Calculated properties

## monoclinic Ag5Au3CuSn2 in Cm, no. 8
r2SCAN+SOC results
remark: doubtful: it includes the strain energy of another functional's geometry
mixing enthalpy with respect to C2/m Au8CuSn2 and C2/m Ag8CuSn2: 3.023 meV per atom